{"formula": "NiFe", "sg": "R-3m", "xc": "PW91", "remark": "doubtful: it includes the strain energy of another functional's geometry", "E − E(P4mm) [meV/atom]": 47.00}
{"formula": "2H-CuInO2", "xc": "GGA-PBE", "E − E(P4mm) [meV/atom]": -435.8}
{"formula": "cubic PbTiO3", "case": "started as Pmmm", "xc": "GGA-PBEsol", "remark": "doubtful: it includes the strain energy of another functional's geometry", "E − E(P4mm) [meV/atom]": 12.29}
{"formula": "cubic perovskite PbZrO3", "case": "started as Pmmm", "xc": "GGA-PBEsol", "E − E(P4mm) [meV/atom]": 36.86}